Simulation summary

Q: What does WC give for NiAs-type VS?
A: The D(E) averaged from about 0.2 eV below to about 0.2 eV above EF is 0.773 states/eV per atom and the Fermi velocity averaged over the Fermi surface is 3.456 10⁵ m/s.

Task: estimate the DFT-PBE result for Au3In3N2Sb2 (P4mm) (on the lattice of Au3In3N2Bi2).
Answer: D(E) averaged from about 0.2 eV below to about 0.2 eV above EF 0.471 states/eV per atom

Q: What does DFT-r2SCAN give for NaGaZr2O6 (P4/mmm)?
A: The D(E) averaged from about 0.2 eV below to about 0.2 eV above EF is 0.438 states/eV per atom.

Task: estimate the DFT-r2SCAN result for Au (Fm-3m) (at 4 GPa).
Answer: D(E) averaged from about 0.2 eV below to about 0.2 eV above EF 0.265 states/eV per atom and Fermi velocity averaged over the Fermi surface 14.27 10⁵ m/s